LAK run on Pd10InHgSe2 (I4/mmm) finished: DOS within ~0.4 eV of E_F = 0.320 states/eV per atom